According to DD-RSH-CAM, chalcopyrite CdSnP<sub>2</sub> [I-42d, #122] (applied [001]–[100] shear of +6.75%) has a calculated smallest direct gap of 0.844 eV. In experiments on unstrained CdSnP2 (chalcopyrite, I-42d), the band gap is 1.17 eV (direct, lowest interband transition A).